NiSb2 in Pnnm, (010) surface, 15.9 Å film
functional: DFT-PBE
average nearest-neighbor distance: 2.530 Å
z_max − z_min of the slab's atomic positions: 14.54 Å
minimum interatomic distance: 2.487 Å

rhombohedral B2O3 in R-3c, sheet, 4-layer slab
functional: r²SCAN+rVV10
average nearest-neighbor distance: 1.367 Å
out-of-plane distance between the outermost atoms: 8.935 Å
average interlayer spacing: 2.972 Å

VO2(B) in C2/m, (100) surface, 11.5 Å film
functional: DFT-PBE
average nearest-neighbor distance: 1.801 Å
z_max − z_min of the slab's atomic positions: 9.893 Å
minimum interatomic distance: 1.660 Å

cubic TiCo2Be in Fm-3m, (110)-oriented surface, 7.9 Å thick film
functional: DFT-PBE
average nearest-neighbor distance: 2.347 Å
z_max − z_min of the slab's atomic positions: 6.128 Å
minimum interatomic distance: 2.329 Å

BiSbTe3 in P21/m, sheet, 2 layers
functional: PBE+D3(BJ)
average nearest-neighbor distance: 3.030 Å
out-of-plane distance between the outermost atoms: 17.58 Å
average interlayer spacing: 10.11 Å

trigonal Te, (0001)-oriented surface, 11.9 Å thick film
functional: DFT-PBEsol
average nearest-neighbor distance: 3.041 Å
z_max − z_min of the slab's atomic positions: 9.525 Å
minimum interatomic distance: 3.039 Å

FeB-type HfSi in Pnma, (100) surface, 6.9 Å film
functional: DFT-PBE
average nearest-neighbor distance: 2.547 Å
z_max − z_min of the slab's atomic positions: 5.249 Å
minimum interatomic distance: 2.438 Å

orthorhombic CoPtSi2 in Pmc21, (010)-oriented surface, 5.9 Å thick film
functional: DFT-PBEsol
average nearest-neighbor distance: 2.266 Å
z_max − z_min of the slab's atomic positions: 4.630 Å
minimum interatomic distance: 2.235 Å

orthorhombic ordered Ta0.5Nb0.5P in Imm2, (100)-oriented surface, 6.7 Å thick film
functional: DFT-PBE
average nearest-neighbor distance: 2.464 Å
z_max − z_min of the slab's atomic positions: 5.273 Å
minimum interatomic distance: 2.396 Å

cubic Fe in Fm-3m, (001)-oriented surface, 3.4 Å thick film
functional: DFT-PBEsol
average nearest-neighbor distance: 2.419 Å
z_max − z_min of the slab's atomic positions: 1.879 Å
minimum interatomic distance: 2.419 Å

tetragonal TaMo2SbN2 in P4mm, (110)-oriented surface, 8.7 Å thick film
functional: DFT-PBEsol
average nearest-neighbor distance: 2.183 Å
z_max − z_min of the slab's atomic positions: 9.204 Å
minimum interatomic distance: 1.872 Å

zinc-blende BP in F-43m, (110) surface, 16.1 Å film
functional: DFT-PBE
average nearest-neighbor distance: 1.947 Å
z_max − z_min of the slab's atomic positions: 14.73 Å
minimum interatomic distance: 1.895 Å

Mo2ReS3Se3 in Cm, sheet, 1 layer
functional: PBE+D3(BJ)
remark: doubtful: the cells may differ in a second way, such as a distortion that only some of them made, so their differences needn't come from the stated change
average nearest-neighbor distance: 2.430 Å
out-of-plane distance between the outermost atoms: 3.452 Å
a-axis lattice constant: 3.197 Å
unit-cell parameter b: 16.81 Å

rhombohedral Y2Se3 in R-3m, sheet, 3-layer slab
functional: PBE+D3(BJ)
average nearest-neighbor distance: 2.789 Å
out-of-plane distance between the outermost atoms: 25.45 Å
average interlayer spacing: 9.483 Å

monoclinic WSeS in C2/m, sheet, 3-layer slab
functional: r²SCAN+D3(BJ)
average nearest-neighbor distance: 2.443 Å
out-of-plane distance between the outermost atoms: 16.31 Å
average interlayer spacing: 6.441 Å

HfZrO4 in Cmmm, (100) surface, 13.7 Å film
functional: DFT-r2SCAN
average nearest-neighbor distance: 2.015 Å
z_max − z_min of the slab's atomic positions: 13.13 Å
minimum interatomic distance: 1.933 Å

tetragonal FeNi2 in I4/mmm, (110)-oriented surface, 8.9 Å thick film
functional: DFT-PBE
average nearest-neighbor distance: 2.471 Å
z_max − z_min of the slab's atomic positions: 7.128 Å
minimum interatomic distance: 2.457 Å

MnP-type NiSi in Pnma, (001) surface, 8.5 Å film
functional: DFT-PBE
average nearest-neighbor distance: 2.283 Å
z_max − z_min of the slab's atomic positions: 7.183 Å
minimum interatomic distance: 2.262 Å

orthorhombic Y2Sc3N5 in Immm, (010)-oriented surface, 7.0 Å thick film
functional: DFT-PBEsol
average nearest-neighbor distance: 2.247 Å
z_max − z_min of the slab's atomic positions: 4.593 Å
minimum interatomic distance: 2.206 Å

monoclinic B2NAs in Cm, (010)-oriented surface, 8.4 Å thick film
functional: DFT-PBE
average nearest-neighbor distance: 1.617 Å
z_max − z_min of the slab's atomic positions: 7.773 Å
minimum interatomic distance: 1.436 Å

rutile HfO2 in P42/mnm, (100)-oriented surface, 12.1 Å thick film
functional: DFT-PBE
average nearest-neighbor distance: 2.037 Å
z_max − z_min of the slab's atomic positions: 11.73 Å
minimum interatomic distance: 1.990 Å

tetragonal GaPO4 in I-4, (100)-oriented surface, 7.4 Å thick film
functional: DFT-PBEsol
average nearest-neighbor distance: 1.590 Å
z_max − z_min of the slab's atomic positions: 6.735 Å
minimum interatomic distance: 1.461 Å

LiNbO3-type ZnGeO3, (11-20)-oriented surface, 5.1 Å thick film
functional: DFT-PBE
average nearest-neighbor distance: 1.865 Å
z_max − z_min of the slab's atomic positions: 4.393 Å
minimum interatomic distance: 1.761 Å

tetragonal Fe2CoMn in P4/mmm, (110)-oriented surface, 3.9 Å thick film
functional: DFT-PBEsol
average nearest-neighbor distance: 2.352 Å
z_max − z_min of the slab's atomic positions: 2.020 Å
minimum interatomic distance: 2.321 Å